Task: estimate the r²SCAN ΔSCF on r²SCAN+rVV10 geometries result for a surface Cu atom (bonded to 9 Cu, and to Mo of the adsorbate; 0.1 Å below the adsorbate-free surface's top heavy atom) beside intact adsorbed MoOCl4 on clean Cu(111) (surface coverage 1.14 nm⁻²) (remark: its lab check passed, but had no case like this; at best metastable, as a reacted form is lower).
Answer: Fermi-referenced Cu 2p3/2 XPS binding energy calibrated to a single measured peak 932.83 eV, binding energy offset of the copper 2p3/2 photoemission peak from the substrate's own peak 0.02 eV, initial-state contribution to the substrate-referenced copper 2p3/2 binding-energy shift -0.26 eV and final-state relaxation term in BE(Cu 2p3/2) − BE(substrate Cu 2p3/2) 0.28 eV